Calculated properties

Al_{Si} in tetragonal Si2 Y3 [P4/mbm] (25% Al doping) was studied in HSE06, where its average DOS within approximately ±0.4 eV of the Fermi level equals 0.623 states/eV per atom.
rhombohedral Cs1 Se2 Sm1 [R-3m] was studied in PBEsol+U, where its average DOS within approximately ±0.4 eV of the Fermi level equals 1.018 states/eV per atom, its spin polarisation of the electronic states near the Fermi level equals 39.88 % and its largest local spin magnetic moment μ_spin equals 5.595 μB.
Within PBEsol, orthorhombic Sn1 Ti2 [Pnma] is found to have an average DOS within approximately ±0.4 eV of the Fermi level of 1.003 states/eV per atom.
Within PBEsol, trigonal C6 Nb1 Si3 Ta2 [P3m1] is found to have an average DOS within approximately ±0.4 eV of the Fermi level of 0.224 states/eV per atom.
Within HSE06, Al_{Ta} (q = 0) (site 4 of 4) in trigonal Al1 C3 Ta2 Zr2 [P3m1] (periodic cell with 48 atoms) is found to have an average DOS within approximately ±0.4 eV of the Fermi level of 0.311 states/eV per atom.
Sn substituting for Mo (10-fold site) in MoAl4 [Cm] (1 in 6) was studied in r²SCAN+SOC, where its average DOS within approximately ±0.4 eV of the Fermi level equals 0.244 states/eV per atom.
Within PBEsol, hexagonal Sb3 Zn1 Zr5 [P63/mcm] is found to have an average DOS within approximately ±0.4 eV of the Fermi level of 0.521 states/eV per atom.
Within r²SCAN+SOC, Cu3AsS4 [P-43m] is found to have an average DOS within approximately ±0.4 eV of the Fermi level of 0.358 states/eV per atom.
Within SOGGA, Fe_{Ni} (site 3 of 3) in hexagonal Ni7 Sc1 [P-6m2] (site fraction 1/21) is found to have an average DOS within approximately ±0.4 eV of the Fermi level of 1.271 states/eV per atom, a spin polarisation of the electronic states near the Fermi level of -38.19 %, a total magnetic moment per cell of 9.305 μB and a largest local spin magnetic moment μ_spin of 2.681 μB.
Within HSE06, Mn substituting for Mg in MgSc2Au [P4/mmm] (1 in 8) is found to have an average DOS within approximately ±0.4 eV of the Fermi level of 0.345 states/eV per atom.
Within HSE06, Pb_{Bi} in orthorhombic Bi1 Cu4 Sn3 [Pmm2] (site fraction 1/4) is found to have an average DOS within approximately ±0.4 eV of the Fermi level of 0.306 states/eV per atom.
Within MS-B86bl, trigonal Au2 Bi3 Cu4 Sn3 [P3m1] is found to have an average DOS within approximately ±0.4 eV of the Fermi level of 0.412 states/eV per atom.
Within LDA, Sc_{Sn} (q = 0) (site 1 of 2) in tetragonal Pt12 Sc1 Sn3 [P4/mmm] (periodic cell with 32 atoms) is found to have an average DOS within approximately ±0.4 eV of the Fermi level of 0.487 states/eV per atom.
KNa2Pb2Cl8 [P-1] was studied in r2SCAN, where its average DOS within approximately ±0.4 eV of the Fermi level equals 0.280 states/eV per atom and its mixing energy relative to K3Pb2Cl8 and Na3Pb2Cl8 in the P-1 structure equals 19.05 meV atom⁻¹.
Within r²SCAN+SOC, tetragonal Ni1 P2 Y1 [I-4m2] is found to have an average DOS within approximately ±0.4 eV of the Fermi level of 0.321 states/eV per atom.
MgAuIn [F-43m] was studied in OFR2 (remark: doubtful), where its average DOS within approximately ±0.4 eV of the Fermi level equals 0.437 states/eV per atom.
La2Rh4AgSn3 [C222] was studied in r2SCAN, where its average DOS within approximately ±0.4 eV of the Fermi level equals 0.554 states/eV per atom.
Within mTASK, Au8AgZn5 [I-4] is found to have an average DOS within approximately ±0.4 eV of the Fermi level of 0.250 states/eV per atom.
LaPdIn4Ga2 [P4/mmm] was studied in r2SCAN, where its average DOS within approximately ±0.4 eV of the Fermi level equals 0.294 states/eV per atom.
Ti_{Sc} in orthorhombic Ga1 Pt1 Sc1 [Pnma] (site fraction 1/8) was studied in HSE06, where its average DOS within approximately ±0.4 eV of the Fermi level equals 0.330 states/eV per atom.
A neutral S-on-As antisite (site 1 of 2) in Y8SiAs4S3 [R-3m] (32-atom cell) was studied in WC, where its average DOS within approximately ±0.4 eV of the Fermi level equals 0.269 states/eV per atom.
Within HSE12, v_{O} (q = 0) (site 1 of 4) in monoclinic Ir2 La5 O12 [C2/m] (periodic cell with 38 atoms) (remark: doubtful: the average over energy may be far from the value at the Fermi level itself, and can even change the other way) is found to have an average DOS within approximately ±0.4 eV of the Fermi level of 0.113 states/eV per atom.
Within PBEsol, a neutral Ge vacancy in SrRhIrGe2 [I-4m2] (25-atom cell) is found to have an average DOS within approximately ±0.4 eV of the Fermi level of 0.416 states/eV per atom.
A neutral Sc vacancy in ScRu2P2 [I4/mmm] (25-atom cell) was studied in r2SCAN, where its average DOS within approximately ±0.4 eV of the Fermi level equals 0.377 states/eV per atom.